Crystal; System; Theory; Remark; EB(Rh 3d5/2) (EF = 0, calibrated to one experimental line) [eV]; EB(Rh 3d5/2) − EB(substrate Rh 3d5/2) [eV]
clean Rh(111) surface; "surface Rh atom (bonded to 9 Rh, and to Cl of the adsorbate; level with the adsorbate-free surface's top heavy atom; one of 6 alike) beside intact adsorbed MoOCl4, adsorbed at a surface density of 1.01 × 10¹⁴ per cm²"; RPBE ΔSCF on r²SCAN+rVV10 geometries; "its lab check passed, but had no case like this; at best metastable, as a reacted form is lower"; 306.86; -0.36